Computed values

Compound  Case  Method  Remark  Result
a shorted capacitor of polar (Pca21) HfO2 (001) between Ti-ended TiN(111) electrodes  8 cation planes thick, rock-salt TiN strained to fit the film, abrupt single-domain model, polarization counted from cubic fluorite, with 1/2 O added for each outermost cation at its top interface, at the bottom electrode  RPBE on r²SCAN+rVV10 geometries  the same calculation in r2SCAN+rVV10 missed its lab check; includes any change in the interface's bonding  electron barrier with polarization pointing away from the electrode minus that with it pointing toward the electrode -0.24 eV
Pca2_1 Hf0.5Zr0.5O2(111) ferroelectric capacitor with Pt(111) electrodes under short-circuit boundary conditions  6 cation planes thick, ordered alloy, fcc Pt strained to fit the film, abrupt single-domain model, polarization counted from cubic fluorite, with 1/2 O added and 1/2 H added for each outermost cation at its top interface, at the bottom electrode  RPBE on r²SCAN+rVV10 geometries  the same calculation in r2SCAN+rVV10 missed its lab check; an electrode reconstructed; includes any change in the interface's bonding  electron barrier with polarization pointing away from the electrode minus that with it pointing toward the electrode 0.12 eV
shorted FeCAP made of (001)-oriented Pca21 Hf0.5Zr0.5O2 and (111)-oriented, titanium-terminated TiN electrodes  8 cation planes thick, ordered alloy, rock-salt TiN strained to fit the film, abrupt single-domain model, polarization counted from cubic fluorite, with 1 O removed for each outermost cation at its top interface, at the top electrode  r²SCAN+rVV10  this method missed its lab check; a band edge is near the Fermi level in r2SCAN+rVV10, so carriers may spill into the film; electrons in the film probably pin an interface's barrier; includes any change in the interface's bonding  electron barrier with polarization pointing away from the electrode minus that with it pointing toward the electrode 1.03 eV
Pca2_1 Hf0.5Zr0.5O2(111) ferroelectric capacitor with Ir(111) electrodes under short-circuit boundary conditions  6 cation planes thick, ordered alloy, fcc Ir strained to fit the film, abrupt single-domain model, polarization counted from cubic fluorite, with 1/2 O added and 1/2 H added for each outermost cation at its top interface, at the top electrode  PBEsol with a finer k-mesh on r²SCAN+rVV10 geometries  the same calculation in r2SCAN+rVV10 missed its lab check; includes any change in the interface's bonding  electron barrier with polarization pointing away from the electrode minus that with it pointing toward the electrode -0.31 eV
a shorted capacitor of polar (Pca21) Hf0.5Zr0.5O2 (001) between Mo(110) electrodes  8 cation planes thick, ordered alloy, at +2% biaxial strain, bcc Mo strained to fit the film, abrupt single-domain model, polarization counted from cubic fluorite  LDA on r²SCAN+rVV10 geometries  the same calculation in r2SCAN+rVV10 missed its lab check; includes any change in the interface's bonding  electron barrier with polarization pointing away from the electrode minus that with it pointing toward the electrode -0.15 eV
shorted FeCAP made of (001)-oriented Pca21 ZrO2 and (0001)-oriented, nitrogen-terminated MoN electrodes  MFM stack with abrupt interfaces, single-domain FE of 8 cation layers, NiAs-type MoN strained to the FE lattice, P counted from nonpolar cubic fluorite  LDA on r²SCAN+rVV10 geometries  the same calculation in r2SCAN+rVV10 missed its lab check; the electrode is strained by up to 7.6%; an electrode reconstructed; includes any change in the interface's bonding  electron barrier with polarization pointing away from the electrode minus that with it pointing toward the electrode -1.65 eV
a shorted capacitor of wurtzite ZnO (0001) between Ta-ended TaC(111) electrodes  8 cation planes thick, rock-salt TaC strained to fit the film, single domain  RPBE on r²SCAN+rVV10 geometries  the same calculation in r2SCAN+rVV10 missed its lab check; an interface reacted; sensitive to the k-mesh; carriers spilled into the film in r2SCAN+rVV10, so barriers and fields reflect a pinned band edge, not the interface; includes any change in the interface's bonding  electron barrier with polarization pointing away from the electrode minus that with it pointing toward the electrode -0.86 eV
short-circuited metal-insulator-metal stack (metal: Pt(111), insulator: wurtzite Al0.67Sc0.33N(0001))  8 cation planes thick, ordered alloy with zigzag chains of the rarer cation, fcc Pt strained to fit the film, abrupt single-domain model, with Ti in place of the metal of the electrode's first plane at its top interface, at the top electrode  PBEsol on r²SCAN+rVV10 geometries  the same calculation in r2SCAN+rVV10 missed its lab check; an electrode reconstructed; includes any change in the interface's bonding  electron barrier with polarization pointing away from the electrode minus that with it pointing toward the electrode -0.19 eV
a shorted capacitor of wurtzite Al0.67Sc0.33N (0001) between Ru(0001) electrodes  8 cation planes thick, ordered alloy with zigzag chains of the rarer cation, hcp Ru strained to fit the film, abrupt single-domain model, with 1/3 N removed for each outermost cation at its top interface, at the bottom electrode  LDA on r²SCAN+rVV10 geometries  the same calculation in r2SCAN+rVV10 missed its lab check; includes any change in the interface's bonding  electron barrier with polarization pointing away from the electrode minus that with it pointing toward the electrode -0.37 eV
a shorted capacitor of polar (Pca21) ZrO2 (001) between W(110) electrodes  8 cation planes thick, bcc W strained to fit the film, abrupt single-domain model, polarization counted from cubic fluorite, with 1/2 H added for each outermost cation at its top interface, at the top electrode  LDA on r²SCAN+rVV10 geometries  the same calculation in r2SCAN+rVV10 missed its lab check; includes any change in the interface's bonding  electron barrier with polarization pointing away from the electrode minus that with it pointing toward the electrode -0.16 eV
short-circuited Ti/wz-Al0.86Sc0.14N/Ti heterostructure with all layers (0001)-oriented  8-cation-layer film, minority cations ordered in zigzag chains, hcp-Ti electrodes strained to the film lattice, monodomain  r²SCAN+rVV10  this method missed its lab check; an interface reacted; includes any change in the interface's bonding  electron barrier with polarization pointing away from the electrode minus that with it pointing toward the electrode -1.13 eV; eff. screening length -0.038 Å
hexagonal wurtzite Ga0.67Sc0.33N(0001) slab between the C-terminated (111) surfaces of two TiC electrodes shorted together  film thickness 8 cation layers, ordered zigzag chains of the minor cation, B1-TiC constrained to the film's in-plane lattice, one domain  RPBE on r²SCAN+rVV10 geometries  the same calculation in r2SCAN+rVV10 missed its lab check; the electrode is strained by up to 6.3%; an electrode reconstructed; an interface reacted; includes any change in the interface's bonding  electron barrier with polarization pointing away from the electrode minus that with it pointing toward the electrode -0.14 eV
a shorted capacitor of polar (Pca21) Hf0.5Zr0.5O2 (001) between Ta-ended TaN(111) electrodes  8 cation planes thick, ordered alloy, rock-salt TaN strained to fit the film, abrupt single-domain model, polarization counted from cubic fluorite, with 1/2 H added for each outermost cation at its top interface, at the bottom electrode  TASK on r²SCAN+rVV10 geometries  the same calculation in r2SCAN+rVV10 missed its lab check; an electrode reconstructed; includes any change in the interface's bonding  electron barrier with polarization pointing away from the electrode minus that with it pointing toward the electrode -0.88 eV